Simulation summary

Compound  Symmetry  Functional  Imaginary part of the interband dielectric function at 0.5 eV  Imaginary part of the interband dielectric function at 0.75 eV  Imaginary part of the interband dielectric function at 1 eV  Imaginary part of the interband dielectric function at 1.25 eV  Imaginary part of the interband dielectric function at 1.5 eV  Imaginary part of the interband dielectric function at 2 eV
MgIn4  I4/m  r2SCAN  142  124  88  48  34  14